Computed values

[r2SCAN+rVV10] RbOsH2Cl8 (space group #2): electrons per atom (filled shells, Cl 3p) = 5.3, band centre from the valence band top (filled shells, Cl 3p) = -2.04 eV